- W/TiN/W sandwich with bcc (110) leads and ~5 Å of melt-quenched TiN, mean of 3 small samples, listed from the bottom up, close-packed rows parallel: r²SCAN + Landauer transport (remark: this method missed its lab check on sharp joins of pure metals; a learned potential made the glass; the film has reacted with the leads) ASR (area-specific resistance) 3.23 fΩ m²
- the (20-25)[1-210] symmetric tilt grain boundary in hcp Hf: PBEsol + SOC + Landauer transport (remark: the same calculation in r2SCAN missed its lab check; a lower structure may exist) ASR (area-specific resistance) 1.83 fΩ m², electron reflection coefficient R (mean) 50.7 %, Landauer conductance per unit area 0.2777 ×10¹⁵ S/m²
- the Σ83 (119)[1-10] symmetric tilt grain boundary in rock-salt TaC: r²SCAN + Landauer transport (remark: this method missed its lab check on pure metals' clean boundaries; may not be converged) ASR (area-specific resistance) 1.77 fΩ m², electron reflection coefficient R (mean) 63.3 %, Landauer conductance per unit area 0.3573 ×10¹⁵ S/m²